{"compound": "YBiFe6(BO3)8", "space_group": "P2", "method": "r2SCAN+U", "electrons per atom (filled shells, Fe 3d)": 5.6, "band centre from the valence band top (filled shells, Fe 3d) [eV]": -5.94, "electrons per atom (filled shells, B 2p)": 1.0, "band centre from the valence band top (filled shells, B 2p) [eV]": -4.91, "electrons per atom (filled shells, O 2p)": 5.0, "band centre from the valence band top (filled shells, O 2p) [eV]": -3.28}
{"compound": "TlCrBrCl2", "space_group": "P4/mmm", "method": "r2SCAN+U+rVV10", "volume [Å³/atom]": 25.3}